| formula | symmetry | case | functional | shear modulus (Hill average) [GPa] | Young's modulus (Hill average) [GPa] | elastic constant C11 [GPa] | elastic constant C12 [GPa] | elastic constant C44 [GPa] | measured |
|---|---|---|---|---|---|---|---|---|---|
| TiPbO3 | Pm-3m | under 20 GPa pressure | PBE | 120.2 | 312.0 | 431.8 | 170.7 | 113.7 | TiPbO3 (P4mm) at ambient pressure: Young's modulus = 81 GPa (298 K); TiPbO3 (cubic paraelectric, Pm-3m) at ambient pressure: C11 = 234 GPa (783 K), C44 = 62 GPa (783 K) |